With WC, we obtain for SnSiGe2 [P-4m2] (+3.6% uniaxial strain along [001]) a strain-induced change in total energy of 6.928 meV atom⁻¹ and a uniaxial stress σ (positive in tension) of 2.482 GPa.

Calculations on SnHfO4 [I41md] with SevenNet-0 (machine-learned potential) yield a formation enthalpy of -2.61 eV/atom.

Calculations on GeHfSiO₆ [P1] with DFT-PBEsol yield a mean atomic volume of 15.9 Å3/atom.

Calculations on MnPdCo₂ [P4mm] (+0.75% strain applied along the [001] axis) with DFT-PBE yield a lattice parameter a of 2.779 angstrom, a lattice constant c of 13.19 angstrom, a crystallographic density D_x of 9.103 g/cm^3, an average nearest-neighbor distance ⟨d_NN⟩ of 2.519 angstrom, a minimum first-shell coordination distance d_min of Co of 2.415 angstrom and a d_max from Co to its first coordination shell of 2.948 angstrom.

With DFT (LDA), we obtain for CrNbS₂Se₂ [P3m1] (remark: doubtful: it includes the strain energy of another functional's geometry) a formation enthalpy of -0.82 eV/atom.

With MACE-MPA-0 (machine-learned potential), we obtain for FeRu [P4/nmm] a formation enthalpy of 0.13 eV/atom.

With DFT (r2SCAN), we obtain for rock-salt CaTe [Fm3̄m] a static dielectric constant κ of 11.5.

Calculations on NiO [R3̄m] with HSE03 yield a maximum spin magnetic moment on a single atom of 1.662 μB. Experimentally, it has an ordered moment of 2 μB (rhombohedral, for Ni, neutron diffraction).

Calculations on GaAlBAs3 [P3m1] (+1.6% biaxial strain in the (0001) plane) with DFT (r2SCAN) yield a minimum optical phonon frequency ω_min at the Γ point (imaginary modes negative) of 65.43 cm^-1.

With DFT-PBEsol, we obtain for MnMoN2 [P-6m2] (+2% biaxial strain in the (11-20) plane) a total magnetic moment per atom of 0.00 μB/atom.

Calculations on HfSiC₂ [R3m] (+2% equibiaxial strain in (0001)) with DFT-PBEsol yield a mean atomic volume of 13.3 Å3/atom.

Calculations on α-GeTe with HSE06@PBE yield a calculated smallest valence-to-conduction band gap at the same k-point of 0.762 eV.